Formula  System  Theory  Remark  ⁷¹Ga quadrupolar coupling constant C_Q [MHz]  EFG tensor asymmetry
a-Ga-Zn-O (cation ratio Ga:Zn = 5:1)  Ga atom (bonded to 5 O at 1.84 to 2.03 Å), sample 4, generated by quenching, no defect introduced  r²SCAN  such values missed their lab check; a learned potential made the glass  -8.6  0.85